According to HSE06 hybrid DFT, arsenic on the hafnium site (As_Hf) in CdI2-type HfS2 has a d_NN(As–S) at q = 0 of 2.44 Å, a distance of the As atom from the lattice site, charge 0 of 0.01 Å, a d_NN(As–S) at q = -1 of 2.50 Å and a distance of the As atom from the lattice site, charge -1 of 0.01 Å.